Computed values

| crystal | space group | case | method | remark | result |
|---|---|---|---|---|---|
| CaGa4O7 | C2/c | (201) surface | r2SCAN | - | specific surface energy 1.20 J/m² |
| Tl on amorphous HfO2 | - | - | r2SCAN | a learned potential made the glass | work function of the separated electrode 3.49 eV; W_sep (unrelaxed) 0.317 J/m² |
| Fm-3m Ag (111) on Pnma SrH2 (100), fit 2 | - | - | r2SCAN+rVV10 with HSE06 band edges | this method failed a lab check: a barrier's change between two metals on one substrate | n-type barrier height 1.34 eV; p-type barrier height 2.87 eV |
| P2/c ZnWO4(110) on P21/c Mg3P2O8(011) | - | - | r2SCAN+rVV10 with HSE06 band edges | - | valence-band offset (ZnWO4 minus Mg3P2O8) -0.894 eV; conduction-band offset (ZnWO4 minus Mg3P2O8) -3.79 eV |